formula  space group  system  functional  calculated band gap E_g [eV]
tetragonal AgBiSiSe₄  I-4  constrained to the AgInSiSe₄ lattice  PBEsol  0.2
cubic Sr₆AlInO₂  Fm-3m  -1.5% (001) biaxial strain  r2SCAN  0.0
La2FeRu2Ni  C2/m  -  optPBE-vdW  0.0
hexagonal Ba₃Mn₂O₃S₄  P6₃  constrained to the Ba₃V₂O₃S₄ lattice  PBEsol  0.0